[a learned potential, at 300 K with vibrations, on a structure that the potential relaxed and DFT didn't] Cu4AsP (P4/mmm): volume at 300 K from a machine-learned potential including vibrational effects = 14.59 Å³ per atom